[PBEsol+DMFT at 600 K] CuSO4 [P4/n], double counting: following, kelvin: 600: minimum of the magnetic-ion character at the VBM and at the CBM (DMFT, 0 if gapless or if the gap is set by a wide band) = 46 %